Calculated properties

HSE06 predicts that La on Hf's site next to interstitial H in HfSiO4 (space group I41/amd) (in its lowest form at each charge) (remark: the supercell may bias an open shell's anisotropy; a charge isn't stable at this strain; not checked against measurements) has a thermodynamic transition level ε(+2/+1) relative to the valence band maximum under +2% biaxial strain in the (001) plane of 0.111 eV.
optB88-vdW on rev-vdW-DF2 geometries gives an ordered monolayer of the phosphonic acid C6H7O3P (R-PO(OH)2 → RPO3* + H2, R = phenyl) on Ir(111) (clean surface) (coverage 3.93 molecules nm⁻², 2 per surface cell) (remark: not checked against measurements; a thicker slab probably binds a little more strongly) a ΔE$_{rxn}$ per molecule (vs uncoated surface + gas, negative if favourable) of -1.40 eV.
r2SCAN+rVV10 gives a freestanding ($\bar{1}$11)-oriented monoclinic Hf$_{0.5}$Zr$_{0.5}$O$_{2}$ (P21/c) thin film with a thickness of 6 cation layers (Hf and Zr in alternate planes, bare, doped with 1 Y for Hf and 1 interstitial H per 44 Å² cell, dopants in the outermost cation layer) (remark: not checked against measurements) an average bond-vector distortion on doping, cation layer 1 counted from the dopant side of 0.20 Å, an average bond-vector distortion on doping, cation layer 2 counted from the dopant side of 0.05 Å, an average bond-vector distortion on doping, cation layer 3 counted from the dopant side of 0.02 Å, an average bond-vector distortion on doping, cation layer 4 counted from the dopant side of 0.01 Å, an average bond-vector distortion on doping, cation layer 5 counted from the dopant side of 0.00 Å and an average bond-vector distortion on doping, cation layer 6 counted from the dopant side of 0.00 Å.
PBEsol predicts that the band of the rock of CH3 bonded to N (the 3rd highest in wavenumber of 4 such; 5 modes per cell) at the reacting site after the step O-SiMe3* + SiH(NMe2)3 → O-SiH(NMe2)2* + SiMe3(NMe2) (earlier: SiMe3(NMe2) binds at O-H and loses NMe2 as HNMe2) on alpha-cristobalite SiO$_{2}$ (101) surface carrying 4.9 × 10¹⁴ single silanols/cm² (lateral cell size 1.6 nm²) (remark: not checked against measurements; the product may have lower forms; rough, from few k-points) has an I$_{IR}$ per cell (in-plane, x + y) of 170 km/mol.
transition-state theory on r2SCAN+rVV10 gives the reaction Si-Si + HBr → Si-Br + H-Si of one molecule with one Si-Si bond in H$_{12}$Si$_{108}$ model of a-Si:H with 10% H (Si bonded to 4 Si is attacked and Si bonded to 4 Si leaves, its back bonds at 94°, 104° and 126° to the one 2.43 Å bond chosen for a low TS) (remark: not checked against measurements; a learned potential made the glass; may be several orders of magnitude too high; no tunnelling or back reaction) a log10 of the first-order rate constant in s⁻¹ at 25 °C for a molecule adjacent to the bond of 7.5.
HSE06 predicts that a Pb atom occupying a B lattice site (Pb$_\text{B}$) in zinc-blende boron arsenide (remark: a further charge may be stable; this method missed its lab check) has a maximum stable charge state of 1 e and a minimum stable charge q$_{min}$ of 0.00 e.
RPBE//rev-vdW-DF2 gives the reaction Rh(CH2CHCHCH2)(Cp)* + O* → Rh(CH2CHCHCH)(Cp)* + OH* on Rh(111) precovered with 10.2 O per nm² (simulation cell of 1.57 nm² in the surface plane) (remark: an adsorbate's ring lies on the surface, and has nearly left its metal; only an estimate, as no saddle converged; the top lies below the separated reactants or products) an energy barrier measured from the isolated adsorbed reactants of -0.21 eV.
r²SCAN predicts that the H–Mn complex (H$_\text{i}$–Mn$_\text{Ga}$) in hexagonal gallium nitride (overall spin moment 4 μB when the defect charge is +1, 5 μB when it is 0) (remark: this method missed its lab check) has an E(+1/0) - E$_{VBM}$ of 0.93 eV and an E$_{CBM}$ - E(+1/0) of 1.44 eV.
HSE06 on r2SCAN geometries predicts that a Zn atom (bonded to 4 O at 1.91 to 2.08 Å) (the higher in coupling of 2 such) in amorphous Ga-Zn oxide (Ga:Zn = 1:5) (defect-free, quenched sample 4) (remark: such values missed their lab check; a learned potential made the glass) has a ⁶⁷Zn quadrupolar coupling constant C_Q of 30.7 MHz.
a mean-field microkinetic model on rev-vdW-DF2 (worse than guessing on published processes) predicts that thermal ALD of ZrSi2 on Si-terminated ZrSi2(021) (axes c < a < b) from ZrCl4, then SiH4, then H2 (doses: 10 Pa for 2 s then 100 Pa for 10 s then 100 Pa for 10 s, with 5 s purges) (remark: this model missed its lab check; some by-products' volatility is assumed; no growth of ZrSi2; that may be false, as this functional puts deposition too far uphill) has a net growth per cycle (GPC) of Si at 100 °C of 0.00 atoms/nm², a net growth per cycle (GPC) of Zr at 100 °C of 0.00 atoms/nm², a net growth per cycle (GPC) of Si at 200 °C of 0.0053 atoms/nm², a net growth per cycle (GPC) of Zr at 200 °C of 0.00 atoms/nm², a net growth per cycle (GPC) of Si at 300 °C of 0.047 atoms/nm² and a net growth per cycle (GPC) of Zr at 300 °C of 0.024 atoms/nm².
r²SCAN predicts that an O atom (bonded to 2 In, 1 Ga and 1 Zn; 3.87 Å from the defect) at interstitial H (charge -1; as a hydroxyl; nearest metals In at 2.4 Å, In at 2.7 Å, In at 2.8 Å, Ga at 2.9 Å and In at 3.4 Å) in amorphous In-Ga-Zn oxide (In:Ga:Zn = 10:1:1) (remark: such values missed their lab check; a learned potential made the glass; the structure isn't a minimum in HSE06; it may ionize in a larger cell; metals trap two of the electrons, and in HSE06 such forms are almost never as stable as charge +1; includes a lasting rearrangement of the glass) has a nuclear quadrupole coupling constant C_Q of ¹⁷O of -1.62 MHz and an EFG tensor asymmetry of 0.21.
r2SCAN+rVV10 on rescaled rev-vdW-DF2 geometries predicts that F in-diffusion at Sc-terminated ScSi(010) (lattice axes ordered c < a < b, the least strongly bound of 10.3 F/nm² adsorbed atoms (6 per cell), the others staying on the surface, from its preferred surface site down to its preferred site in the top 2.15 Å) (remark: not checked against measurements; the saddle leads to a state with another adatom moved) has an overall classical barrier height (ZPE excluded) of 1.43 eV.
HSE06 on r2SCAN geometries predicts that an O atom (bonded to 4 In; 3.89 Å from the defect) at interstitial H (charge -1; as H on metal; nearest metals In at 1.8 Å, In at 1.9 Å, In at 2.7 Å, In at 3.0 Å and Zn at 3.2 Å) in amorphous In-Ga-Zn oxide (In:Ga:Zn = 3:2:1) (remark: such values missed their lab check; a learned potential made the glass; usually not the lowest form at this charge) has a nuclear quadrupole coupling constant C_Q of ¹⁷O of 2.30 MHz.
DD-PBE0 on HSE06 geometries gives the vacancy–C complex (V$_\text{B}$–C$_\text{B}$) in zinc-blende boron nitride (charge +1, spin 3/2, about Cs symmetry, nucleus: N with 1 C at 1.45 Å and 2 B at 1.56 Å, 2.82 Å from the atom with the most spin) an a$_{iso}$(¹⁴N) of 18.0 MHz, a nitrogen-14 anisotropic hyperfine parameter (A∥ − a)/2 of 7.32 MHz, a ¹⁴N nuclear quadrupole coupling constant of 2.37 MHz and a N↑ − N↓ in the atom's Voronoi cell of 0.397 electrons.
HSE06 gives the H–Ge complex (H$_\text{i}$–Ge$_\text{La}$) in hexagonal lanthanum oxide (space group P$\bar{3}$m1, no. 164) (charge +1, spin 1/2, about Cs symmetry, nucleus: O with 1 Ge at 1.93 Å and 3 La at 2.53 to 2.58 Å, 1.93 Å from the atom with the most spin, mean of 2 alike) (remark: this charge is never the stable one) an oxygen-17 hyperfine interaction tensor eigenvalue closest to zero of -85.6 MHz, an oxygen-17 hyperfine interaction tensor eigenvalue with the middle absolute value of -86.0 MHz, a largest-magnitude principal value of the ¹⁷O hyperfine tensor of -151 MHz and a core-polarization contribution to the ¹⁷O isotropic hyperfine coupling constant of 17.1 MHz.
r2SCAN molecular dynamics gives the recoil ejection of Cl from the surface of surface obtained by adding 1.6 HCl units per nm² to clean Ge(100) with p(2×2) dimer buckling (4.036 eV primary knock-on atom Cl in the topmost position, 1 Cl–Ge bond to the slab, directed along the normal toward vacuum, 1.28 nm² cell, 0 K, one simulation) a mag. moment on the Cl (atomic spheres, 13.11 fs) of 0.00 Bohr magnetons, a mag. moment on the Cl (atomic spheres, 24.1 fs) of 0.00 Bohr magnetons, a mag. moment on the Cl (atomic spheres, 41.7 fs) of 0.00 Bohr magnetons, a mag. moment on the Cl (atomic spheres, 61.5 fs) of 0.36 Bohr magnetons and a mag. moment on the Cl (atomic spheres, 85.7 fs) of 0.42 Bohr magnetons.
LDA on PBEsol geometries gives Ar randomly substituted for W in tungsten (space group Im$\bar{3}$m, no. 229) (3.0 defects per 100 lattice sites) a N(E$_{F}$) of 0.46 states/(eV atom).
PBEsol gives the open [11$\bar{2}$] step on the (111) surface of platinum (space group Fm$\bar{3}$m, no. 225) (obtained from the unreconstructed stepped (132) surface with single-layer steps and 5.5 Å terraces) (remark: such dipoles came out smaller than the few measured ones) an electric dipole moment of one repeat length of step (positive for work function change ΔΦ < 0) of 0.255 D.
r²SCAN predicts that N on O's site next to a vacancy of Ga in beta-Ga2O3 (space group C2/m) (on the Ga site with 4 O neighbours at a mean 1.84 Å and the O site with 3 Ga neighbours at a mean 1.87 Å, net spin 1 μB at charge -1 and 0 μB at charge -2, in a metastable form at charge -1) (remark: one charge is never the lowest (negative U); such values missed their lab check) has an effective vibrational quantum ħΩ at charge -1 along the generalized coordinate Q between charge states -1 and -2 of 29 meV, an E$_{rel}$ (q = -2, from the q = -1 geometry) of 1.65 eV, a Huang–Rhys factor S for relaxation in charge state -2 from the geometry of charge state -1 of 43 and an effective vibrational quantum ħΩ at charge -2 along the generalized coordinate Q between charge states -1 and -2 of 35 meV.
PBE0-D3(BJ)//ωB97X-D3(BJ) predicts that the gas-phase ion-pair formation e⁻ + La(SiMe3)Cl2 → La(SiMe3)Cl⁺ (rearranged) + Cl⁻ + e⁻ (remark: not checked against measurements) has a thermodynamic threshold energy at 0 K of 7.01 eV.
r²SCAN gives oxygen-vacancy–chlorine complex near the interface of an amorphous La$_{2}$O$_{3}$ film on amorphous SiO$_{2}$ (0.5 Å deep in a-La$_{2}$O$_{3}$, measured from interface 1) (remark: one site in one model; a nearby site is lower; a lower state of another sort isn't counted; a lower structure may be missing; not checked against measurements) a binding energy of Cl relative to a free Cl atom (positive if bound), Fermi level at the VBM of amorphous La$_{2}$O$_{3}$ of 3.65 eV.
LAK with a full core hole on r2SCAN geometries gives an O atom (neighbours Zn at 2.01 Å (which has 4 O), Zn at 2.04 Å (5 O), In at 2.12 Å (5 O), In at 2.15 Å (5 O); 2.12 Å from the defect) at an O vacancy (charge +2; the missing O was bonded to 1 In, 1 Ga and 2 Zn; nearest metals Zn at 1.8 Å, In at 2.1 Å, Zn at 2.5 Å, Ga at 2.7 Å and Zn at 3.1 Å) in amorphous multicomponent oxide with In, Ga and Zn cations in a mole ratio of 2:1:3 (1 eV broadening, energies calibrated against the measured ZnO peak) (remark: such values missed their lab check; a learned potential made the glass; includes a lasting rearrangement of the glass) an O K-edge absorption onset at a cross section of 0.25 Mb of 531.17 eV, an intensity-weighted mean energy of the O K-edge absorption (528–548 eV) of 538.71 eV, an O K-edge XAS peak position (1st of 5 peaks) of 532.3 eV, an energy of the 2nd of 5 peaks in the O K-edge XANES of 534.1 eV, a position of the 3rd of 5 oxygen K-edge X-ray absorption peaks of 538.3 eV and an O K-edge NEXAFS peak position (4th of 5) of 543.5 eV.
r²SCAN predicts that Sb diffusing interstitially in cobalt disilicide (space group Fm$\bar{3}$m, no. 225) has a Sb magnetic moment at the saddle point of 0 Bohr magnetons, a saddle-point relaxation volume of 26.9 Å³, a minimum Sb-Co distance at the transition state of 2.38 Å and a minimum Sb-Si distance at the transition state of 2.75 Å.
HSE06 predicts that B_C–H complex near the SiO$_{2}$/4H-SiC(11$\bar{2}$0) interface (site 2.2 Å into 4H-SiC from slab interface 1) (remark: one site in one model; the passivant doesn't stay bonded at the defect; its depth differs with its charge) has a net spin magnetic moment in charge state +2 of 0.00 Bohr magnetons.
rev-vdW-DF2 predicts that Ni(CH$_{2}$CHCH$_{2}$)$_{2}$ adsorbed on (111)-oriented, Ni/Si-terminated NiSi after prior adsorption of 2.6 N(CH$_{3}$)$_{2}$ per nm² (simulation cell of 1.16 nm² in the surface plane) (remark: the layer rearranges into a higher form than its reference, and a lower one may exist) has a net atoms-in-molecules (AIM) charge of the adsorbate of -1.03 e, a ΔΦ$_{ads}$ of -0.32 eV and an ω$_{max}$ of the adsorbate (harmonic) of 3132 cm^-1.
r2SCAN on HSE06 geometries predicts that the Sc–N complex (Sc$_\text{Hf}$–N$_\text{O}$) in HZO (space group Pc, no. 7) (polar orthorhombic phase, Hf and Zr in alternate (001) planes, charge +3, spin 1/2, on the O site with 2 Hf and 1 Zr at a mean 2.11 Å, about C1 symmetry, nucleus: Zr with 7 O at 2.09 to 2.31 Å, 3.06 Å from the atom with the most spin) (remark: the isotropic part is numerically unsure by about 3 MHz; the isotropic part lacks core polarization; in a test radical the isotropic part was over 25% off the all-electron value) has an isotropic hyperfine parameter a for zirconium-91 of -19.1 MHz.
HSE06 predicts that a Ca atom occupying an Al lattice site (Ca$_\text{Al}$) in rhombohedral lanthanum aluminate (remark: r2SCAN misplaces the host's 4f levels; a charge may not be stable; the carriers may be the host's own; the host's gap may be too narrow; not checked against measurements) has an E(+1/0) - E$_{VBM}$ of 0.49 eV and an E$_{CBM}$ - E(+1/0) of 4.98 eV.
RPBE on r2SCAN+rVV10 geometries gives single Sr atom on freestanding 1T-TiS$_{2}$ monolayer with one S vacancy in the top S layer (remark: the same calculation in r2SCAN+rVV10 missed its lab check) a binding energy at the most stable site, relative to the free atom (positive = bound) of 3.77 eV, a transition-state energy relative to the isolated atom, for passage through the sheet of -0.60 eV, a lowest-energy-site energy with respect to an adatom on the pristine monolayer of 0.27 eV and an energy difference between the penetration transition state and an adatom on the pristine sheet, positive if the transition state is higher of 3.43 eV.
r2SCAN+rVV10 gives the etch step *GaBr + HBr(g) → *GaBr-Br + H (on 1 P), where Br is shared with Ga (HBr splitting its H-Br bond; once the site has reacted with 1 HBr) on clean GaP(110) (lateral cell area of 1.25 nm²) (remark: not checked against measurements; a barrierless path may exist; a higher saddle may lie on the way; the product is barely a minimum; the saddle covers only a later part of the step; the saddle covers only part of the step) an energy barrier for the back reaction of 0.02 eV.
ωB97M-V/SMD//B3LYP-D4 with no outer waters gives [Sn(C$_{6}$H$_{4}$O$_{2}$)$_{2}$(H$_{2}$O)$_{2}$] (solvent: water) (distorted octahedral, singlet, ligand bound by 4 phenolic O; ligand, in any protonation state: catecholate) a lowest Wiberg bond order from Sn to the ligand's phenolic O of 0.53, a highest Wiberg bond order from Sn to the ligand's phenolic O of 0.56 and a Wiberg index of the tin–water bond of 0.31.
PBEsol ΔSCF on r2SCAN+rVV10 geometries gives a C atom (bonded to 3 H and Pt, and to Mo of the surface; one of 2 alike) of intact adsorbed Pt(MeCp)Me3 on bare Mo(110) (coverage 0.89 per nm²) (remark: its lab check passed, but had no case like this; partly dissociated, with a bond stretched by over 18%) a C 1s BE (vs. E$_{F}$, one-point calibration to experiment) of 284.09 eV.
r2SCAN+rVV10//rev-vdW-DF2 gives CH$_{3}$CH(CH$_{3}$)NH$_{2}$* dissociating to CH$_{3}$CH(CH$_{3}$)NH* + H* on Al/Cu-terminated θ-CuAl$_{2}$(101) (remark: the same calculation in rev-vdW-DF2 missed its lab check) an activation barrier relative to the adsorbed reactant of 1.16 eV and an apparent activation barrier, referenced to the gas-phase reactant of -0.20 eV.